First-principles data

formula, symmetry, case, functional, result
InCuOTe, Pmm2, at 2 GPa, r2SCAN, density of states within about 0.2 eV of the Fermi level 0.274 states/eV per atom; mean Fermi velocity 4.079 10⁵ m/s
Pb2Cd3ZnSe6, P4/mmm, at 2 GPa, r2SCAN, lattice constant a 4.119 Å; lattice constant c 16.90 Å; density 7.479 g/cm³; mean distance to the nearest neighbour 2.747 Å; shortest distance from Pb to its first shell of neighbours 2.913 Å; longest distance from Pb to its first shell of neighbours 2.983 Å